First-principles data

Formula; Space group; Case; Functional; Remark; Formation energy shift per percent of tensile biaxial (001) strain, q = +1, at EF = EV [meV/%]; Slope of defect formation energy vs. tensile strain, uniaxial stress along [100], charge +1, Fermi level at the valence band edge [meV/%]
InGaZnO₄ (indium gallium zinc oxide); P2/m, monoclinic; (Al_Zn–N_O) defect complex, with its cations ordered, in its lowest form at each charge; DD-r2SCAN; "the supercell may bias an open shell's anisotropy; not checked against measurements"; 114; 31